Computed values

According to r2SCAN, Ti₇RhAl₄C₄ [P3̄m1] (mid pair) has a closest separation of the Rh atom pair of 4.517 Å. According to r2SCAN, Ni₇RhAl₈ [Fd3̄m] (distant dopant pair) has a closest separation of the Rh atom pair of 4.991 Å.